Q: What does ωB97M-V//ωB97X-D3(BJ) give for the product complex of the gas-phase reaction SiCl3(CH2CH2CH3) + Si(OH)3(Si(OH)3) → Si(OH)3(SiCl2(CH2CH2CH3)) + SiCl(OH)3 (singlet; second reactant: a molecular model of an oxygen vacancy, which is an Si-Si bond; surface modeled: silica) (remark: not checked against measurements)?
A: The enthalpy at 298 K with respect to the infinitely separated reactants is -67.6 kJ mol⁻¹.